{"compound": "In4SbAs5", "space_group": "Imm2", "method": "SG4", "density of states within about 0.2 eV of the Fermi level [states/eV per atom]": 0.188}
{"compound": "Heusler ZrAu2In", "method": "PBEsol", "density of states within about 0.2 eV of the Fermi level [states/eV per atom]": 0.345, "Drude plasma energy (mean over directions) [eV]": 5.222, "resistivity times mean free path, ρλ (mean over directions) [10⁻¹⁶ Ω m²]": 14.32}
{"compound": "Pt2CdAl", "space_group": "P4/mmm", "system": "with the lattice vectors of Pt2CdZn", "method": "r2SCAN+D3(BJ)-ATM+SOC", "density of states within about 0.2 eV of the Fermi level [states/eV per atom]": 0.293, "mean Fermi velocity [10⁵ m/s]": 7.105}
{"compound": "Ti3N", "space_group": "R-3c", "method": "PBEsol", "density of states within about 0.2 eV of the Fermi level [states/eV per atom]": 0.788, "shear modulus (Hill average) [GPa]": 85.57, "Young's modulus (Hill average) [GPa]": 219.3, "elastic constant C11 [GPa]": 281.6, "elastic constant C12 [GPa]": 104.5, "elastic constant C13 [GPa]": 110.8}
{"compound": "NbAg4", "space_group": "I4/m", "system": "under biaxial strain of -1% in the (001) plane", "method": "LAK", "density of states within about 0.2 eV of the Fermi level [states/eV per atom]": 0.855}
{"compound": "Ru2Ni", "space_group": "C2/c", "method": "LDA", "density of states within about 0.2 eV of the Fermi level [states/eV per atom]": 1.044}
{"compound": "TiVC", "space_group": "P4/nmm", "system": "with the lattice vectors of TiVN", "method": "r2SCAN", "density of states within about 0.2 eV of the Fermi level [states/eV per atom]": 0.692, "Drude plasma energy (mean over directions) [eV]": 4.516, "Drude plasma energy (in the basal plane) [eV]": 4.696, "Drude plasma energy (along c) [eV]": 4.135, "resistivity times mean free path, ρλ (mean over directions) [10⁻¹⁶ Ω m²]": 8.798, "resistivity times mean free path, ρλ (in the basal plane) [10⁻¹⁶ Ω m²]": 8.201}
{"compound": "MoOBr2I2", "space_group": "C2/m", "system": "under biaxial strain of +0.75% in the (001) plane", "method": "HSE06", "density of states within about 0.2 eV of the Fermi level [states/eV per atom]": 0.118}
{"compound": "Co4Ti3Mn", "space_group": "Im-3m", "method": "PBEsol", "density of states within about 0.2 eV of the Fermi level [states/eV per atom]": 0.869, "spin polarisation near the Fermi level [%]": 9.49, "shear modulus (Hill average) [GPa]": 76.84, "Young's modulus (Hill average) [GPa]": 203.2, "elastic constant C11 [GPa]": 268.7, "elastic constant C12 [GPa]": 151.6}
{"compound": "MnCo2Al", "space_group": "Fm-3m", "system": "+2.4% (111) biaxial strain, out-of-plane dimension fixed", "method": "r2SCAN", "density of states within about 0.2 eV of the Fermi level [states/eV per atom]": 0.705, "mean Fermi velocity [10⁵ m/s]": 1.902, "spin polarisation near the Fermi level [%]": 5.51, "largest spin moment on one atom [μB]": 3.026, "energy relative to the unstrained cell [meV/atom]": 19.20, "mean in-plane stress, positive in tension [GPa]": 10.37}
{"compound": "ZrNi2Si2", "space_group": "I4/mmm", "system": "-2.25% biaxial strain in the (110) plane, other dimensions held", "method": "HSE12s", "density of states within about 0.2 eV of the Fermi level [states/eV per atom]": 0.324, "energy relative to the unstrained cell [meV/atom]": 20.07, "mean in-plane stress, positive in tension [GPa]": -11.24}
{"compound": "CaPd2GeSi", "space_group": "I4mm", "method": "LDA", "density of states within about 0.2 eV of the Fermi level [states/eV per atom]": 0.515}
{"compound": "TaNb", "space_group": "Cmme", "method": "AM05", "density of states within about 0.2 eV of the Fermi level [states/eV per atom]": 1.424, "mean Fermi velocity [10⁵ m/s]": 4.464}
{"compound": "CsLiZnF6", "space_group": "P312", "system": "+4.5% shear, axes [11-20] and [1-100]", "method": "r2SCAN", "density of states within about 0.2 eV of the Fermi level [states/eV per atom]": 1.108, "energy relative to the unstrained cell [meV/atom]": 0.751, "shear stress [GPa]": 0.353}
{"compound": "LaZn2Ga3", "space_group": "P6/mmm", "method": "r2SCAN", "density of states within about 0.2 eV of the Fermi level [states/eV per atom]": 0.386, "Drude plasma energy (mean over directions) [eV]": 6.213, "Drude plasma energy (in the basal plane) [eV]": 6.329, "Drude plasma energy (along c) [eV]": 5.973, "resistivity times mean free path, ρλ (mean over directions) [10⁻¹⁶ Ω m²]": 11.85, "resistivity times mean free path, ρλ (in the basal plane) [10⁻¹⁶ Ω m²]": 11.49}
{"compound": "ScCoC2", "space_group": "Amm2", "method": "r2SCAN", "density of states within about 0.2 eV of the Fermi level [states/eV per atom]": 0.360, "Drude plasma energy (mean over directions) [eV]": 2.906, "resistivity times mean free path, ρλ (mean over directions) [10⁻¹⁶ Ω m²]": 18.41}
{"compound": "MgRh2Si", "space_group": "P4/mmm", "method": "r2SCAN", "density of states within about 0.2 eV of the Fermi level [states/eV per atom]": 0.367, "mean Fermi velocity [10⁵ m/s]": 4.701, "Drude plasma energy (mean over directions) [eV]": 4.886, "Drude plasma energy (in the basal plane) [eV]": 4.716, "Drude plasma energy (along c) [eV]": 5.209, "resistivity times mean free path, ρλ (mean over directions) [10⁻¹⁶ Ω m²]": 14.46}
{"compound": "Hf2WRu", "space_group": "P4/mmm", "method": "HSE06", "density of states within about 0.2 eV of the Fermi level [states/eV per atom]": 0.631, "mean Fermi velocity [10⁵ m/s]": 6.212}
{"compound": "CsCl-type cobalt monosilicide", "method": "MS-B86bl", "density of states within about 0.2 eV of the Fermi level [states/eV per atom]": 0.549, "mean Fermi velocity [10⁵ m/s]": 2.743, "spin polarisation near the Fermi level [%]": -65.11, "largest spin moment on one atom [μB]": 0.916}
{"compound": "CdAlF6", "space_group": "R-3", "method": "r2SCAN+SOC", "density of states within about 0.2 eV of the Fermi level [states/eV per atom]": 1.209}
{"compound": "TaCr2", "space_group": "Fd-3m", "system": "under biaxial strain of +1.5% in the (111) plane", "method": "r2SCAN", "density of states within about 0.2 eV of the Fermi level [states/eV per atom]": 0.864, "energy relative to the unstrained cell [meV/atom]": 7.076, "mean in-plane stress, positive in tension [GPa]": 5.442}
{"compound": "TiSn2Se6", "space_group": "C2/m", "method": "LDA", "density of states within about 0.2 eV of the Fermi level [states/eV per atom]": 0.360}
{"compound": "TiRhPdCu", "space_group": "Pmmm", "system": "on the lattice of ZrRhPdCu", "method": "HSE06", "density of states within about 0.2 eV of the Fermi level [states/eV per atom]": 0.236, "mean Fermi velocity [10⁵ m/s]": 3.769}
{"compound": "ScRhGa5", "space_group": "P4/mmm", "method": "PBEsol", "density of states within about 0.2 eV of the Fermi level [states/eV per atom]": 0.296, "shear modulus (Hill average) [GPa]": 46.17, "Young's modulus (Hill average) [GPa]": 120.6, "elastic constant C11 [GPa]": 178.6, "elastic constant C12 [GPa]": 43.00, "elastic constant C13 [GPa]": 79.41}